First-principles data

Q: What does PBEsol give for O3 Zn1 Zr1 [R-3, no. 148]?
A: The density is 5.870 g/cm³, the mean distance to the nearest neighbour is 2.038 Å, the lattice constant a is 5.358 Å, the lattice constant c is 13.97 Å and the mean distance from the Zr site to its 6 nearest neighbours is 2.107 Å.

Q: What does PBEsol give for Ge2 Si2 Ti1 Zr1 [C2, no. 5]?
A: The longitudinal speed of sound in a polycrystal is 6.647 km/s, the transverse speed of sound in a polycrystal is 4.031 km/s and the elastic Debye temperature is 528.2 K.

Q: What does PET-OMAD-S (machine-learned potential) give for SrSn4Se5 [Immm] (-1% uniaxial strain along [010])?
A: The energy relative to the unstrained cell is 1.091 meV/atom and the uniaxial stress, positive in tension is -1.309 GPa.

Q: What does r²SCAN+SOC give for rutile VO2 [P42/mnm]?
A: The density of states within about 0.2 eV of the Fermi level is 0.459 states/eV per atom, the largest spin moment on one atom is 1.113 μB and the largest orbital moment on one atom, in size is 0.022 μB.

Task: estimate the r²SCAN result for Al1 Ga2 In2 P5 [I-4m2, no. 119].
Answer: volume 22.4 Å³ per atom

Task: estimate the r²SCAN result for Fe1 Ga2 Si1 [P63/mmc, no. 194] (under biaxial strain of -1.2% in the (0001) plane).
Answer: density of states within about 0.2 eV of the Fermi level 0.365 states/eV per atom, energy relative to the unstrained cell 4.734 meV/atom and mean in-plane stress, positive in tension -4.859 GPa

Q: What does PET-MAD-S 1.6 (machine-learned potential) give for Ba4 Bi1 Zn5 [C2/m, no. 12]?
A: The energy of formation is -0.34 eV per atom.

Q: What does optB88-vdW give for Se2 Te1 [C2, no. 5] (under an applied pressure of 2 GPa)?
A: The volume is 26.7 Å³ per atom.